Calculated properties

* an O vacancy near the interface of amorphous HfO2 on amorphous InGa3Zn2O8, 1.0 Å into the amorphous HfO2 from interface 1: HISS (remark: one site in one model; one charge is only metastable; the same calculation in HSE06 missed its lab check) transition level above valence band of amorphous InGa3Zn2O8 (+1/0) 4.61 eV
* missing O atom with N added, near the boundary of amorphous Al2O3 on amorphous InGa3Zn2O8, within non-crystalline InGa3Zn2O8, 2.6 Å from interface no. 1: HISS (remark: one site in one model; the glass itself may hold the carrier; the same calculation in HSE06 missed its lab check) transition level above valence band of amorphous InGa3Zn2O8 (+1/-1) 2.99 eV